hexagonal VS(213̄0) in P6₃/mmc, #194, top layer S, then 2 V, S and S by r2SCAN => offset of occupied surface levels above the VB edge 0.17 eV, depth of empty surface states below the conduction band minimum 0.45 eV, tensile surface stress τ averaged over in-plane directions 0.1 N/m